| compound | symmetry | system | expt. | functional | remark | result |
|---|---|---|---|---|---|---|
| substitutional O on the N site at the 180° domain wall lying in the (10-10) plane of wurtzite AlN | - | zigzag IDB*, +2% biaxial strain perpendicular to c, q = +1, 93 Å² of wall per defect, moving wall constrained to stay flat | - | r2SCAN on r2SCAN+rVV10 geometries | not checked against measurements | pristine-wall migration barrier for the same area of wall 2.541 eV |
| *CH<sub>3</sub> + *O → *CH<sub>2</sub> + *OH on Ni(111) | - | - | - | harmonic transition-state theory on optB88-vdW//rev-vdW-DF2 | the same calculation in rev-vdW-DF2 missed its lab check on barriers | log10 of the forward rate constant in s⁻¹ at 200 °C, per site at unit coverages 0.0; log10 of the forward rate constant in s⁻¹ at 300 °C, per site at unit coverages 2.2; log10 of the forward rate constant in s⁻¹ at 400 °C, per site at unit coverages 3.9; log10(k<sub>rev</sub>/s⁻¹) at 300 °C, per site at unit coverages 4.1 |
| gas-phase reaction IrH(CO)<sub>4</sub>⁻ → Ir(CO)<sub>4</sub> + H⁻ | - | - | - | ωB97M-V//ωB97X-D3(BJ) | not checked against measurements | ΔE<sub>diss</sub>(0 K) 2.92 eV |
| 2×1 H/Si(001) surface with one P atom dimerized with the first atom | - | reaction H* + H* → H2(g) (recombinative desorption) at neighbouring atoms of two dimers in one row (Si-H and Si-H), no H bonded to P, surface unit cell of 2.36 nm² | - | transition-state theory on r2SCAN+rVV10 | this method missed its lab check on barriers | log10 of the rate constant in s⁻¹ at 400 °C -3.0; log10 of the rate constant in s⁻¹ at 600 °C 0.9; log10 of the rate constant in s⁻¹ at 800 °C 3.5; log10 of the rate constant in s⁻¹ at 1000 °C 5.2 |
| gaseous MoCl2(OMe) | - | name: dichloro(methoxo)molybdenum | - | PBE0-D3(BJ)//ωB97X-D3(BJ) | not checked against measurements | vertical IP 8.66 eV; AIE 7.98 eV; E(neutral) − E(anion) with both at the neutral equilibrium geometry 0.93 eV; EA_ad 1.63 eV; anion vertical detachment energy 2.61 eV |
| Ge(100)-p(2×2) (clean, buckled dimers) | - | surface Ge atom (bonded to 3 Ge, and to Cl of the adsorbate; 0.6 Å below the adsorbate-free surface's top heavy atom; one of 2 alike) beside the adsorbed product of the step HfCl4 → HfCl3* + Cl*, adsorbate coverage of 0.78 per nm² | - | r2SCAN on r2SCAN+rVV10 geometries | the product may have lower forms | atoms-in-molecules (AIM) charge on Ge in the ground state 0.43 e; Bader charge of Ge with the core hole (hole charge included) 0.18 e; spread of the Ge 3d5/2 initial-state shifts across like atoms (highest minus lowest) 0.31 eV |
| cyclo[C(CH2CH3)(SiH3)CHCHCHCH] adsorbed on Si-terminated IrSi(011) (axes b < a < c) | - | - | - | rev-vdW-DF2 | - | adsorption zero-point energy difference, adsorbed minus free state 0 eV; sum of net atomic Bader charges over the adsorbate -1.07 e; adsorption-induced work function change at a coverage of one adsorbate per 1.57 nm² -0.36 eV; highest harmonic vibrational frequency of the adsorbate 3094 cm-1 |
| EtCOOH adsorbed on Si(100)-(2×1), with one H on each dimer atom | - | coverage 0.85 per nm², reacted: 1 of its O on 1 Si, 1 of its C on 1 Si, inserted into a surface bond, and in the surface 1 Si-Si bond opened | - | HSE06-D3//r2SCAN+rVV10 | not checked against measurements; other products may be lower | adsorption energy of the reacted state relative to the gas-phase molecule (negative if exothermic) -0.62 eV |
| adsorbed Al(CH<sub>3</sub>)BrCl on the Al-terminated γ-TiAl(110) surface | - | - | - | rev-vdW-DF2 | this method missed its lab check on binding energies | harmonic ΔG<sub>ads</sub> at 200 °C, 10 Pa -0.42 eV; harmonic ΔG<sub>ads</sub> at 300 °C, 10 Pa -0.15 eV; harmonic ΔG<sub>ads</sub> at 400 °C, 10 Pa 0.12 eV |
| clean (0001) surface of ruthenium | - | reaction Ru(EtCp)2 → C14H17Ru* + H* (by C-H scission; Ru(EtCp)2 = bis(ethylcyclopentadienyl)ruthenium) at a full inhibitor layer of hexanethiol (bound by HexSH → C6H13S* + ½ H2; 5.7 per nm²), 1.57 nm² surface unit cell | - | optB88-vdW//r2SCAN+rVV10 | not checked against measurements; a structure isn't fully relaxed; from a constrained structure, not a true saddle; the inhibitors move aside, over an unknown barrier | ΔE‡ relative to the separated reactants 6.27 eV; surface reaction barrier starting from the adsorbed state 6.84 eV; shift of the transition-state energy by the inhibitor, inhibited less uninhibited surface, each at its best site 7.94 eV |
| the gas-phase dissociation SOCl2⁻ → SCl2 + O⁻ | - | - | - | ωB97M-V//ωB97X-D3(BJ) | not checked against measurements | ΔE<sub>diss</sub>(0 K) 5.28 eV |
| O interstitial in amorphous InGaZnO<sub>4</sub> (cooling rate 3 K/ps) | - | at a site where it rests at charge 0 as a peroxide ion, with O bonded to Zn at 2.08 Å, Ga at 2.20 Å, Zn at 2.21 Å, and O bonded to Ga at 1.93 Å, In at 2.20 Å | - | r2SCAN | a learned potential made the glass; not checked against measurements, and a related check on crystals missed; the RPA puts such levels lower in energy; one site in one model | (−2/0) level's depth below the conduction band minimum 0.59 eV |
| α-Al<sub>2</sub>O<sub>3</sub> | - | O–O complex (O<sub>i</sub>–O<sub>i</sub>), charge state +1, total spin 1/2, approximate point group C1 | - | PBEsol on HSE06 geometries | - | net unpaired spin on all aluminum atoms combined 0.01 electrons; net unpaired spin on all oxygen atoms combined 0.99 electrons |
| 4H-SiC | P63mc | interstitial Au, net spin 1 μB at charge 0 and 0 μB at charge -1, in a metastable form at charge 0 | - | HISS | one charge is never the lowest (negative U); such values missed their lab check | PL FWHM (0 K, electron capture, initial charge 0) 0.36 eV; emission FWHM at 0 K for hole capture in charge state -1 0.39 eV |
| XeF<sub>2</sub> on Mo(110) precovered with 0.5 ML O in threefold hollow sites, (2×1) cell | - | coverage 0.89 per nm², reacted: split into Xe (unbound) and 2 × F (on Mo), 2 Xe-F bonds opened | - | vdW-DF2 | - | shortest F-Mo bond length between adsorbate and surface 2.16 Å |
| gaseous Pb(OH)⁻ | - | triplet, anion of: hydroxolead | - | ωB97X-D3(BJ) | - | zero-point energy 0.308 eV |
| β-N<sub>4</sub>Si<sub>3</sub> | - | vacancy–Si complex (VN–SiN), charge state +2, C1 symmetry | - | HSE06 at r2SCAN's lattice | - | Si–N bond length at the defect 1.921 Å |
| clean (0001) surface of cobalt | - | reaction MoO2Cl2 → MoOCl2* + O* at a full inhibitor layer of acetylacetone (enol) (bound by Hacac → C5H7O2* + ½ H2; 2.7 per nm²), less one molecule per cell,, A = 1.47 nm², P = 10 Pa | - | transition-state theory on optB88-vdW//r2SCAN+rVV10 | not checked against measurements; from a constrained structure, not a true saddle; with estimated vibrations | log10 k<sub>fwd</sub> (k<sub>fwd</sub> in s⁻¹, adsorbed reactant) at 400 °C 9.0 |
| gaseous HfEt(NMe2)3 | - | name: tris(dimethylamido)(ethyl)hafnium | - | r2SCAN-D4//ωB97X-D3(BJ) | not checked against measurements; the ion is at best metastable | EA_ad -0.53 eV; anion vertical detachment energy 0.46 eV |
| solid Hf(C7H7)(C5H4Me) (C7H7 has SMILES C1=CC=C[CH-]C=C1) | - | molecular solid, space group: P21/c, formula units per primitive cell: 4, packing: hypothetical, from the Zr analog | - | PBE0-D4//rev-vdW-DF2 | the same calculation in rev-vdW-DF2 missed its lab check on differences between like compounds | electronic sublimation energy (no vibrational corrections) 92.5 kJ/mol; molar enthalpy of sublimation at T = 298 K, taken as the electronic sublimation energy minus 2RT 87.5 kJ/mol; D4 dispersion contribution to the static sublimation energy 91.9 kJ/mol |
| gas-phase reaction Mg(vinyl)2 → Mg(vinyl) + vinyl | - | - | - | PBE0-D3(BJ) | - | Mg-C bond length to the leaving ligand in the reactant 2.072 Å; total WMBO to the leaving ligand 0.46; relaxed stretching force constant of the bond being broken 172 N/m; net charge on the dissociating ligand in the undissociated reactant from Bader analysis -0.79 e; D<sub>e</sub> to unrelaxed fragments 320 kJ/mol |
| B11 CuTi | - | - | a = 3.108, c = 5.887 Å (γ, tetragonal) | r2SCAN | - | cell length a 3.0995 Å; lattice parameter c 5.8723 Å |
| Si0.5Ge0.5(100), with OH on each dimer's Si and H on its Ge, on alternate sides of the row | - | etch step (*Ge)(*GeH)(*Si)Si(OH) + HF(g) + H2O(g) → (*Ge)(*GeH)SiF(OH) + *SiH + H2O(g) (HF breaking the Si-Si back bond, with H2O as the proton's relay), at the Si that starts bonded to O at 1.66, Si at 2.36, Ge at 2.40 and Ge at 2.47 Å, whose 2.36 Å bond breaks, 1.22 nm² cell | - | RPBE//r2SCAN+rVV10 | not checked against measurements; one random arrangement of the alloy | E<sub>coads</sub> (both molecules before reaction, negative when bound) -0.61 eV |
| slab model of the tetragonal Hf<sub>0.5</sub>Zr<sub>0.5</sub>O<sub>2</sub> (100) surface (P42/nmc, free-standing, 8 cation layers) | - | indexed with a = 3.6 Å, b = 3.6 Å, c = 5.2 Å, alternating Hf/Zr layers, no adsorbates | - | one-shot HSE06 on r2SCAN+rVV10 orbitals and geometries | not checked against measurements; the film left that phase as it relaxed, and what it became depends on the search; the k-mesh can miss a band edge | two-surface average ionization energy (IE) 6.73 eV; χ (mean of both faces) 1.50 eV; calculated energy gap (counting any surface states) 5.2 eV |